DFT results

With r2SCAN+rVV10, we obtain for LiSr2CuAs2 in P-6m2 a density-of-states mass of the electrons of 2.257 mₑ, an electron mass in the lightest direction of 0.43 mₑ, an electron mass in the heaviest direction of 5.049 mₑ, an electrons' distance to the next band at their edge of 0.14 eV, a density-of-states mass of the holes of 0.56 mₑ and a hole mass in the lightest direction of 0.211 mₑ. With r2SCAN+rVV10, we obtain for spinel HgAl2Se4 a density-of-states mass of the electrons of 0.07 mₑ, an electron mass in the lightest direction of 0.08 mₑ, an electron mass in the heaviest direction of 0.08 mₑ, an electrons' distance to the next band at their edge of 0.41 eV, a density-of-states mass of the holes of 4.67 mₑ and a hole mass in the lightest direction of 0.55 mₑ.